Calculated properties

Q: What does GGA-PBE give for a sheet of PbSe (-1.2% biaxial strain in its plane)?
A: The mean distance to the closest neighbouring atom is 2.833 Å, the vertical height h between the lowest and highest atoms is 2.884 Å, the minimum first-shell coordination distance d_min of Se is 2.833 Å and the longest Se bond length in the first coordination shell is 3.076 Å.

Q: What does GGA-PBE give for K2Au2I3Br3 (Fmm2, No. 42) (same cell size and shape as K2Au2I3Cl3)?
A: The mean distance to the closest neighbouring atom is 2.783 Å and the avg. 1NN shell distance (Br site) is 2.496 Å.

Task: estimate the GGA-PBE result for K3Cl2I (P-6m2, No. 187) (same cell size and shape as Tl3Cl2I).
Answer: mean distance to the closest neighbouring atom 3.319 Å and avg. 1NN shell distance (K site) 3.419 Å

Q: What does GGA-PBEsol give for BaPbSn2O6 (P4/mmm, No. 123) (shear strain of +3.6% between the [100] and [001] directions)?
A: The mean distance to the closest neighbouring atom is 2.208 Å, the minimum first-shell coordination distance d_min of Ba is 2.885 Å and the longest Ba bond length in the first coordination shell is 2.951 Å.